First-principles data

GGA-PBEsol gives MgSc₄C₂S in P6̄m2 a bulk modulus of 83 GPa.
PBEsol+SOC predicts that CsLiI₂ in P4/nmm has a bulk modulus of 12 GPa.
GGA-PBEsol gives Fe₄Pd₃Ni in C2/m a bulk modulus of 197 GPa.
GGA-PBEsol predicts that Al₈P₅Bi₂As in Pm has a bulk modulus of 69 GPa.
In the lab, AlAsO4 (trigonal, P3121) shows a bulk modulus of 36 GPa. GGA-PBEsol predicts that AlAsO₄ in Cmmm has a bulk modulus of 221 GPa.
HSE gives LaAl in Cmcm a bulk modulus of 55 GPa.
GGA-PBEsol predicts that MgCdZnTe₃ in Cm has a bulk modulus of 42 GPa.
MEAM (force field) gives FeCo₂Ni₂ in R3m a bulk modulus of 209 GPa.
PET-OMAD-S (machine-learned potential) predicts that Mg₄Zr₄Cu₃AgIn₄ in P4̄3m has a bulk modulus of 86 GPa.
PET-OMat-S (machine-learned potential) predicts that Cu₄Zn₂SnGeSeS₃Te₄ in Cm has a bulk modulus of 54 GPa.
MACE-MPA-0 (machine-learned potential) predicts that Pb₇S₂Se₂Te₃ in P1̄ has a bulk modulus of 38 GPa.
GGA-PBEsol predicts that Cs2AgCuBr6 in I4/mmm has a bulk modulus of 16 GPa.
PET-OMat-S+D3(BJ) (machine-learned potential) predicts that InGaAl₃As₃Sb₂ in C222 has a bulk modulus of 60 GPa.
PET-MAD-S 1.6 (machine-learned potential) predicts that InGa₄AsSb₄ in Imm2 has a bulk modulus of 50 GPa.
GGA-PBEsol predicts that Zr₃Ti₃CoSeS in P6̄ has a bulk modulus of 150 GPa.
SevenNet-0 (machine-learned potential) predicts that BaFeRhP₂ in I4̄m2 has a bulk modulus of 65 GPa.
SevenNet-0 (machine-learned potential) gives Ac₄Cd₄As₃PO₄ in I4mm a bulk modulus of 74 GPa.
MACE-MPA-0 (machine-learned potential) gives Ti₂VTa₃Ge₃ in Amm2 a bulk modulus of 191 GPa.
Measurements on BeS (F-43m) find a bulk modulus of 105 GPa. PET-OMat-S+D3(BJ) (machine-learned potential) gives BeS in P3̄m1 a bulk modulus of 44 GPa.
r²SCAN gives CaZrNb₂O₈ in I4̄m2 a bulk modulus of 144 GPa.
MACE-MPA-0 (machine-learned potential) gives NpP in Pm3̄m a bulk modulus of 126 GPa.
PET-MAD-S 1.6+D3(BJ) (machine-learned potential) predicts that Hf₂ZrSnS₈ in C2/m has a bulk modulus of 36 GPa.
GGA-PBEsol gives MnPt₂Cu₆ in C2/m (remark: not the ground state) a bulk modulus of 185 GPa.
r²SCAN predicts that Cr2Co3Ir3 in Fmmm (remark: doubtful) has a bulk modulus of 231 GPa.
rVV10 gives Ta2MoS5Se in Cm a bulk modulus of 54 GPa.
EAM (force field) predicts that CoPt₄Pd in P4/mmm has a bulk modulus of 261 GPa.
GGA-PBEsol predicts that Pt₃NiAl₄ in P4/mmm has a bulk modulus of 194 GPa.
PET-OMat-S (machine-learned potential) gives Ti₄Co₃NiSi₄ in Pm a bulk modulus of 170 GPa.
GGA-PBEsol predicts that CdHgZn₂Te₄ in Cm has a bulk modulus of 45 GPa.
SevenNet-0 (machine-learned potential) gives PbGeSi₁₆C₂ in Cm a bulk modulus of 74 GPa.
MACE-MPA-0 (machine-learned potential) gives MnFe₃Co₄Ni₈ in Pmm2 a bulk modulus of 187 GPa.
PET-MAD-S 1.6 (machine-learned potential) gives RuPdAs in F4̄3m a bulk modulus of 177 GPa.